underdense amorphous InGaZnO4 of density 4.75 g/cm³, mean spectrum of 8 random O atoms, quenched structure 2, no defects, broadening of 1 eV, energy axis shifted so the ZnO peak matches experiment; LAK with a full core hole on r2SCAN geometries (remark: such values missed their lab check; a learned potential made the glass); O K-edge onset energy (σ = 0.25 Mb): 531.82 eV; centroid energy of the O K-edge absorption spectrum between 528 and 548 eV: 538.39 eV; O K-edge XAS peak position (only peak): 534.8 eV